When the gas-phase dissociative ionization e⁻ + Si(tBu)F2 → SiF2⁺ + tBu + 2 e⁻ is calculated with B2GP-PLYP-D3(BJ)//ωB97X-D3(BJ) (remark: not checked against measurements), the thermochemical threshold at 0 K is 12.07 eV.
We ran ωB97M-V//ωB97X-D3(BJ) on the gas-phase dissociative ionization e⁻ + Hf(NMe2)3(NEtMe) → Hf(NMe2)2(NEtMe)⁺ + NMe2 + 2 e⁻ (remark: not checked against measurements) and found that its thermochemical threshold at 0 K is 9.38 eV.
When the reaction SnH₂I₂(g) + e⁻ → SnHI₂⁺(g) + H(g) + 2e⁻ is calculated with ωB97M-V//ωB97X-D3(BJ) (remark: not checked against measurements), the thermochemical threshold at 0 K is 10.53 eV.
We ran PBE0-D3(BJ)//ωB97X-D3(BJ) on the reaction CHF₂CF₂(g) + e⁻ → C₂F₄⁺(g) + H(g) + 2e⁻ (parent molecule: 1,1,2,2-tetrafluoroethyl radical) (remark: not checked against measurements) and found that its thermochemical threshold at 0 K is 11.81 eV.